Computed values

Formula  Space group  Case  Functional  Remark  Result  experiment
Co5 Fe2 Ni5  C2/m  -0.5% biaxial strain in the (010) plane  EAM (force field)  -  energy relative to the unstrained structure 0.250 meV/atom; mean in-plane stress (negative in compression) -0.817 GPa  -
La2Ni3ZnSb4  P-4m2  -1% uniaxial strain along [110]  OFR2  doubtful: the average over energy may be far from the value at the Fermi level itself, and can even change the other way  density of states within about 0.2 eV of the Fermi energy 0.389 states/eV per atom  -
mercury(II) sulfide  P3m1  -  BEEF-vdW  doubtful: it includes the strain energy of another functional's geometry  ΔHf -0.03 eV/atom  HgS (phase not stated): formation enthalpy = -58.2 kJ/mol (298 K)
Pt1 Ta2  I4/mmm  -  r2SCAN meta-GGA  -  ΔHf -0.46 eV/atom  -
Na2SiSe3  Cmc21  +1% biaxial strain in the (001) plane  HSE06 hybrid DFT  -  maximum first-shell bond length around sodium 3.142 Å; relative change in the (001) interplanar spacing -0.560 %  -
As2 Sb1 Sn1  R3m  -  DFT-LDA  -  frequency of the lowest Γ-point optical mode (negative values denote imaginary frequencies) 48.54 cm^-1  -
Ge1 In1 S3  C2/m  at 1 GPa  evGW0@r2SCAN  -  computed minimum direct band gap 2.334 eV  -
Nb2 O9 Sr3 Ti1  P-3m1  -  r2SCAN meta-GGA  -  computed energy gap 0.00 eV  -